LDA run on tetragonal Y3Al2 [P42/mnm], uniaxial [001] strain of +2.4% finished: near-Fermi-level density of states (DOS, window half-width ≈ 0.4 eV) = 1.159 states/eV per atom, E_strained − E_unstrained = 3.207 meV/atom, uniaxial stress (tension positive) = 1.768 GPa
GGA-PBEsol run on orthorhombic HfWTi2O8 [C222], (001) biaxial strain, ε = +2% finished: near-Fermi-level density of states (DOS, window half-width ≈ 0.4 eV) = 0.493 states/eV per atom, spin polarisation near the Fermi level = 53.11 %, maximum local spin moment = 0.546 Bohr magnetons, E_strained − E_unstrained = 4.584 meV/atom, direction-averaged in-plane stress σ_ip (positive for tension) = 3.082 GPa
revPBE run on Co8Ge5Si3 [R3], at 9 GPa finished: near-Fermi-level density of states (DOS, window half-width ≈ 0.4 eV) = 0.412 states/eV per atom
r²SCAN run on hexagonal HfWN2 [P-6], (0001) biaxial strain, ε = +2.4% finished: near-Fermi-level density of states (DOS, window half-width ≈ 0.4 eV) = 0.162 states/eV per atom
GGA-PBE run on tetragonal RbYCr2O6 [P4/mmm], ↑↓↑↓ spin stacking of (001) planes finished: near-Fermi-level density of states (DOS, window half-width ≈ 0.4 eV) = 0.565 states/eV per atom, maximum local spin moment = 1.459 Bohr magnetons, total energy with respect to the ferromagnetically initialized calculation = 92.56 meV per Cr atom
GGA-PBEsol run on trigonal Re4SeTe7 [P3m1] finished: near-Fermi-level density of states (DOS, window half-width ≈ 0.4 eV) = 0.822 states/eV per atom
vdW-DF-C09 run on Li7Pb2 [Cmmm], +1.5% uniaxial strain along [100], other dimensions held finished: near-Fermi-level density of states (DOS, window half-width ≈ 0.4 eV) = 0.204 states/eV per atom
r²SCAN run on monoclinic PdAuAg6In4 [Cm] finished: near-Fermi-level density of states (DOS, window half-width ≈ 0.4 eV) = 0.286 states/eV per atom
WC run on PbVO3 [P4mm], spins ferromagnetic finished: near-Fermi-level density of states (DOS, window half-width ≈ 0.4 eV) = 0.349 states/eV per atom, spin polarisation near the Fermi level = 94.11 %, maximum local spin moment = 0.778 Bohr magnetons
GGA-PBEsol run on cubic LiCr2O4 [Fd-3m] (remark: doubtful: the average over energy may be far from the value at the Fermi level itself, and can even change the other way) finished: near-Fermi-level density of states (DOS, window half-width ≈ 0.4 eV) = 0.519 states/eV per atom
r²SCAN run on tetragonal HfZr2NbO8 [P-4m2], (001) biaxial strain, ε = +1.5% (remark: doubtful: the average over energy may be far from the value at the Fermi level itself, and can even change the other way) finished: near-Fermi-level density of states (DOS, window half-width ≈ 0.4 eV) = 0.246 states/eV per atom
SCAN run on hexagonal Mg2Ni [P6222], -0.75% biaxial strain in the (10-10) plane finished: near-Fermi-level density of states (DOS, window half-width ≈ 0.4 eV) = 0.458 states/eV per atom
r²SCAN run on Li [Im-3m], started as I-43d finished: near-Fermi-level density of states (DOS, window half-width ≈ 0.4 eV) = 0.435 states/eV per atom, E − E_bcc = -0.29 meV/atom
rSCAN run on tetragonal K3BiNb2O9 [P4mm] finished: near-Fermi-level density of states (DOS, window half-width ≈ 0.4 eV) = 0.129 states/eV per atom
LDA run on rhombohedral SnSi6C5Ge2 [R3m] finished: near-Fermi-level density of states (DOS, window half-width ≈ 0.4 eV) = 0.131 states/eV per atom
r²SCAN+D3(BJ) run on trigonal AlB5N3P3 [P3m1] (remark: doubtful: the k-mesh, or the interpolation on it, may be too coarse) finished: near-Fermi-level density of states (DOS, window half-width ≈ 0.4 eV) = 0.100 states/eV per atom
vdW-DF-C09 run on monoclinic Ca4SbNbS8 [C2/m] (remark: doubtful: the average over energy may be far from the value at the Fermi level itself, and can even change the other way) finished: near-Fermi-level density of states (DOS, window half-width ≈ 0.4 eV) = 0.205 states/eV per atom
GGA-PBE run on orthorhombic YVAl6 [Cmcm], Amm2 configuration, 100% heteroatomic pairs finished: near-Fermi-level density of states (DOS, window half-width ≈ 0.4 eV) = 0.433 states/eV per atom
GGA-PBEsol run on cubic Ti4Co7Ge6 [Im-3m], uniaxial [111] strain of +1% (remark: doubtful) finished: near-Fermi-level density of states (DOS, window half-width ≈ 0.4 eV) = 0.621 states/eV per atom
r²SCAN run on NbMoS3Se [P3m1] finished: near-Fermi-level density of states (DOS, window half-width ≈ 0.4 eV) = 0.349 states/eV per atom
GGA-PBE run on orthorhombic KLaCrO4 [Cmmm], NM calculation finished: near-Fermi-level density of states (DOS, window half-width ≈ 0.4 eV) = 0.605 states/eV per atom, total energy with respect to the ferromagnetically initialized calculation = 481.6 meV per Cr atom
PW91 run on trigonal NbWAl10 [P312], (0001) biaxial strain, ε = +1% (remark: doubtful) finished: near-Fermi-level density of states (DOS, window half-width ≈ 0.4 eV) = 0.295 states/eV per atom
r²SCAN run on trigonal Mo3VS7Se [P3m1] finished: near-Fermi-level density of states (DOS, window half-width ≈ 0.4 eV) = 0.109 states/eV per atom, spin polarisation near the Fermi level = -46.65 %, maximum local spin moment = 0.963 Bohr magnetons
r²SCAN run on trigonal SnSi2CGe2 [P3m1], under uniaxial strain of -3% in the [0001] direction, other dimensions fixed (remark: doubtful) finished: near-Fermi-level density of states (DOS, window half-width ≈ 0.4 eV) = 0.083 states/eV per atom
GGA-PBEsol run on monoclinic CoZnO2 [Cm], (001) plane strained biaxially by -2.25%, remaining dimensions unchanged finished: near-Fermi-level density of states (DOS, window half-width ≈ 0.4 eV) = 0.363 states/eV per atom, maximum local spin moment = 2.209 Bohr magnetons, E_strained − E_unstrained = 12.64 meV/atom, direction-averaged in-plane stress σ_ip (positive for tension) = -7.851 GPa
GGA-PBEsol run on Pb2Cd3ZnSe6 [P4/mmm], at 1.5 GPa finished: near-Fermi-level density of states (DOS, window half-width ≈ 0.4 eV) = 0.189 states/eV per atom
LDA run on trigonal Ti10CuSn6 [P-31m], +4.5% [1-100]/[11-20] shear strain finished: near-Fermi-level density of states (DOS, window half-width ≈ 0.4 eV) = 0.965 states/eV per atom
GGA-PBEsol run on triclinic InGa2Sb3As2P4 [P1] finished: near-Fermi-level density of states (DOS, window half-width ≈ 0.4 eV) = 0.189 states/eV per atom
GGA-PBE run on cubic Cr2AgTe4 [Fd-3m] finished: near-Fermi-level density of states (DOS, window half-width ≈ 0.4 eV) = 0.322 states/eV per atom, spin polarisation near the Fermi level = 37.43 %, maximum local spin moment = 2.716 Bohr magnetons
GGA-PBE run on tetragonal Sr2HfRuO6 [P4/mcc] finished: near-Fermi-level density of states (DOS, window half-width ≈ 0.4 eV) = 0.273 states/eV per atom, spin polarisation near the Fermi level = -52.02 %, maximum local spin moment = 1.397 Bohr magnetons, ΔE relative to the I4/m configuration = 13.43 meV/atom
r²SCAN run on monoclinic Ga3Al3N5As [Cm] finished: near-Fermi-level density of states (DOS, window half-width ≈ 0.4 eV) = 0.038 states/eV per atom
GGA-PBEsol run on cubic Hf3NbO8 [Pm-3m] (remark: doubtful: the average over energy may be far from the value at the Fermi level itself, and can even change the other way) finished: near-Fermi-level density of states (DOS, window half-width ≈ 0.4 eV) = 0.325 states/eV per atom